the HfTiGe2 (010) surface in Amm2, no. 38 (d_slab = 3.8 Å) was studied in PBE, where its work function equals 4.13 eV.

Within PBEsol, the (100) surface plane of VO2(R) (d_slab = 6.8 Å) is found to have a work function of 5.71 eV. Measurements on VO2 (P21/c) find a work function of 4.81 eV.

the AuCuSb2 (10-10) surface in P-3m1, no. 164 (d_slab = 3.8 Å) was studied in PBEsol, where its work function equals 4.19 eV.

Within PBE+D3, the K3P (10-10) surface in P63/mmc, no. 194 (d_slab = 9.9 Å) is found to have a work function of 1.94 eV.

the PdNiInSb (100) surface in Pmn21, no. 31 (d_slab = 7.3 Å) was studied in r²SCAN+rVV10, where its work function equals 4.58 eV.

The (100) surface of SnPtTe4 in C2/m (10.9 Å film) was studied in PBEsol, where its work function equals 4.59 eV.

Within PBEsol, the ZrTa2C3 (10-10) surface in P-3m1, no. 164 (d_slab = 8.3 Å) is found to have a work function of 4.51 eV.

Within PBEsol, the VReSi4 (100) surface in C2/m, no. 12 (d_slab = 15.3 Å) is found to have a work function of 4.49 eV.